Relaxed structures from a DFT study of these cases:
- solid W(C10H18F4P2)(CO)5 (C10H18F4P2 has SMILES CC(C)(C)P1C(F)(F)P(C(C)(C)C)C1(F)F); molecular crystal
- gaseous W(C10H18F4P2)(CO)5 (C10H18F4P2 has SMILES CC(C)(C)P1C(F)(F)P(C(C)(C)C)C1(F)F)

They can include metastable forms, forms that only their symmetry keeps from distorting, and reference structures, such as a clean host or a free molecule. Many lattices were held, and may come from another functional.

The crystal (W(C10H18F4P2)(CO)5), relaxed in rev-vdW-DF2 with the lattice free:
{"group": "P2_1/c", "cell": {"a": 16.395, "b": 11.563, "c": 24.989, "beta": 120.5}, "sites": [["C", "4e", 0.0178, 0.6881, 0.7316], ["C", "4e", 0.0265, 0.1815, 0.5372], ["C", "4e", 0.0423, 0.1406, 0.0995], ["C", "4e", 0.0452, 0.6359, 0.1835], ["C", "4e", 0.0891, 0.7484, 0.2192], ["C", "4e", 0.0923, 0.2489, 0.5971], ["C", "4e", 0.1175, 0.6748, 0.6811], ["C", "4e", 0.1195, 0.1752, 0.655], ["C", "4e", 0.1743, 0.5993, 0.3353], ["C", "4e", 0.1806, 0.1017, 0.0397], ["C", "4e", 0.1914, 0.6209, 0.8978], ["C", "4e", 0.1996, 0.0214, 0.3078], ["C", "4e", 0.2112, 0.5176, 0.09], ["C", "4e", 0.2184, 0.1191, 0.4957], ["C", "4e", 0.2489, 0.6831, 0.536], ["C", "4e", 0.2557, 0.1741, 0.8929], ["C", "4e", 0.2751, 0.6124, 0.2872], ["C", "4e", 0.2754, 0.1069, 0.1551], ["C", "4e", 0.309, 0.6121, 0.5955], ["C", "4e", 0.314, 0.1032, 0.872], ["C", "4e", 0.348, 0.6898, 0.6534], ["C", "4e", 0.3572, 0.1835, 0.8438], ["C", "4e", 0.3587, 0.0204, 0.4289], ["C", "4e", 0.3689, 0.5946, 0.8285], ["C", "4e", 0.3751, 0.7141, 0.9365], ["C", "4e", 0.3781, 0.0978, 0.685], ["C", "4e", 0.3787, 0.518, 0.0837], ["C", "4e", 0.391, 0.5537, 0.5933], ["C", "4e", 0.3921, 0.2213, 0.5866], ["C", "4e", 0.3922, 0.037, 0.9275], ["F", "4e", 0.0799, 0.5833, 0.3175], ["F", "4e", 0.0873, 0.0917, 0.9915], ["F", "4e", 0.2199, 0.6134, 0.3993], ["F", "4e", 0.2321, 0.1149, 0.0099], ["F", "4e", 0.2621, 0.1009, 0.2057], ["F", "4e", 0.2643, 0.6071, 0.2284], ["F", "4e", 0.3704, 0.6336, 0.3267], ["F", "4e", 0.3718, 0.123, 0.1806], ["H", "4e", 0.0049, 0.2342, 0.4953], ["H", "4e", 0.0056, 0.2419, 0.7424], ["H", "4e", 0.0171, 0.1596, 0.3614], ["H", "4e", 0.0204, 0.0845, 0.059], ["H", "4e", 0.0208, 0.5787, 0.2077], ["H", "4e", 0.0222, 0.6671, 0.4002], ["H", "4e", 0.0378, 0.6578, 0.9619], ["H", "4e", 0.0449, 0.1672, 0.8138], ["H", "4e", 0.046, 0.606, 0.7565], ["H", "4e", 0.0528, 0.6517, 0.6371], ["H", "4e", 0.054, 0.149, 0.654], ["H", "4e", 0.0588, 0.1012, 0.533], ["H", "4e", 0.0861, 0.0904, 0.1421], ["H", "4e", 0.0939, 0.588, 0.1736], ["H", "4e", 0.1518, 0.5938, 0.7051], ["H", "4e", 0.1581, 0.0961, 0.6569], ["H", "4e", 0.1629, 0.2247, 0.698], ["H", "4e", 0.1651, 0.7206, 0.6693], ["H", "4e", 0.1911, 0.7298, 0.5369], ["H", "4e", 0.2038, 0.2305, 0.8556], ["H", "4e", 0.2183, 0.6282, 0.4942], ["H", "4e", 0.2185, 0.1187, 0.9095], ["H", "4e", 0.2916, 0.7385, 0.6551], ["H", "4e", 0.295, 0.7474, 0.5317], ["H", "4e", 0.3029, 0.2356, 0.8052], ["H", "4e", 0.3047, 0.2297, 0.9319], ["H", "4e", 0.3638, 0.5189, 0.4496], ["H", "4e", 0.3668, 0.0024, 0.0525], ["H", "4e", 0.3876, 0.6395, 0.6966], ["H", "4e", 0.3973, 0.1349, 0.8268], ["H", "4e", 0.3976, 0.7472, 0.1522], ["H", "4e", 0.4068, 0.2436, 0.8802], ["H", "4e", 0.4346, 0.6229, 0.5898], ["H", "4e", 0.4356, 0.5158, 0.4148], ["H", "4e", 0.4364, 0.5032, 0.6353], ["H", "4e", 0.439, 0.1012, 0.9621], ["O", "4e", 0.136, 0.6325, 0.9135], ["O", "4e", 0.1528, 0.0976, 0.2769], ["O", "4e", 0.1627, 0.5921, 0.0893], ["O", "4e", 0.1732, 0.1273, 0.4419], ["O", "4e", 0.4031, 0.0902, 0.4662], ["O", "4e", 0.4148, 0.5881, 0.8053], ["O", "4e", 0.4229, 0.0899, 0.7387], ["O", "4e", 0.4263, 0.5892, 0.0803], ["O", "4e", 0.4265, 0.7315, 0.4796], ["O", "4e", 0.446, 0.2197, 0.0827], ["P", "4e", 0.1996, 0.727, 0.2973], ["P", "4e", 0.2055, 0.2263, 0.0962], ["P", "4e", 0.2181, 0.5177, 0.5991], ["P", "4e", 0.2212, 0.0166, 0.8046], ["W", "4e", 0.2846, 0.6042, 0.8672], ["W", "4e", 0.299, 0.1068, 0.5898]]}

A free molecule (15 C, 4 F, 18 H, 5 O, 2 P and 1 W atoms), relaxed in rev-vdW-DF2:
45
pbc="F F F"
H 0.367 -2.044 -4.195
H 2.145 -2.06 -4.329
H 1.302 -0.542 -3.938
H 2.935 -1.646 -0.69
H 2.853 -0.328 -1.885
H 3.598 -1.881 -2.322
H 0.485 -3.946 -2.472
H 1.503 -3.771 -1.012
H 2.262 -3.955 -2.611
H -2.873 -1.439 -0.059
H -2.955 -0.116 -1.257
H -4.206 -0.267 -0.007
H -2.307 2.705 1.197
H -3.889 2.079 0.687
H -2.6 2.315 -0.52
H -2.4 -0.915 2.408
H -3.774 0.218 2.373
H -2.187 0.773 2.948
O 0.722 4.258 -0.133
O 3.638 0.814 0.649
O 1.017 -0.491 4.17
O -1.348 3.318 3.754
O 2.953 3.651 3.825
F -1.052 1.157 -2.079
F 1.08 1.159 -1.547
F -0.841 -2.247 1.006
F 1.249 -1.573 0.929
C 0.826 3.41 0.654
C 2.643 1.18 1.121
C 1.015 0.38 3.401
C -0.541 2.783 3.107
C 2.224 3.017 3.176
P -0.151 -1.368 -1.499
C 1.295 -1.63 -3.771
C 2.778 -1.414 -1.75
C 1.412 -3.501 -2.076
C -3.127 -0.381 -0.206
C -2.803 2.002 0.514
C -2.686 0.128 2.212
C 1.455 -1.975 -2.279
C -0.117 0.51 -1.286
C -0.002 -1.334 0.386
C -2.377 0.544 0.763
P -0.493 0.507 0.593
W 0.972 1.918 2.049
